First-principles data

compound & symmetry & method & remark & E$_f$ [eV per atom] \\
\hline
monoclinic GeC$_3$O$_8$ & C2 & AM05 & doubtful: it includes the strain energy of another functional's geometry & -1.1 \\
orthorhombic AgW & Cmmm & RPBE & - & 0.7 \\
monoclinic Mn$_3$FeTe$_4$ & C2/m & PBE & - & -0.1 \\
trigonal PtRb$_2$C$_2$ & P$\bar{3}$m1 & MACE-MPA-0 (machine-learned potential) & - & -0.1 \\